Compound & Method & Remark & Result \\
\hline
a vacancy of Se in free-standing monolayer WSe2 (2H) under 2% biaxial compression & r2SCAN+rVV10 & - & favoured charge state q for E$_{F}$ in the middle of the gap 0.00 e \\
Ir on Mo's site in free-standing monolayer 2H-MoSe2 & r2SCAN+rVV10 & - & favoured charge state q for E$_{F}$ in the middle of the gap 0.00 e \\
free-standing 2H-phase WS$_{2}$ monolayer with one S atom replaced by CH & r2SCAN+rVV10 & - & favoured charge state q for E$_{F}$ in the middle of the gap -1 e \\
isolated tellurium adatom on an unsupported 2H-MoTe$_{2}$ monolayer & HSE06 & a charge is only barely stable & favoured charge state q for E$_{F}$ in the middle of the gap 0.00 e; highest thermodynamically stable charge state 0.00 e; minimum stable charge state -1 e \\
free-standing 2H-phase MoS$_{2}$ monolayer with one S atom replaced by OH & dielectric-dependent range-separated hybrid r2SCAN & a charge is only barely stable & favoured charge state q for E$_{F}$ in the middle of the gap 1 e; highest thermodynamically stable charge state 1 e; minimum stable charge state -1 e \\
single-layer h-BN (no substrate) with Sn_B next to V_N & dielectric-dependent range-separated hybrid r2SCAN & - & favoured charge state q for E$_{F}$ in the middle of the gap 0.00 e; highest thermodynamically stable charge state 1 e; minimum stable charge state -1 e \\
adatom of Se on the Se face on free-standing monolayer MoSSe (Janus 2H) & dielectric-dependent range-separated hybrid r2SCAN & a charge is only barely stable & favoured charge state q for E$_{F}$ in the middle of the gap 0.00 e; highest thermodynamically stable charge state 0.00 e; minimum stable charge state -1 e \\
NH group replacing one S atom in a suspended 1T-HfS$_{2}$ monolayer & rev-vdW-DF2 & - & favoured charge state q for E$_{F}$ in the middle of the gap 0.00 e \\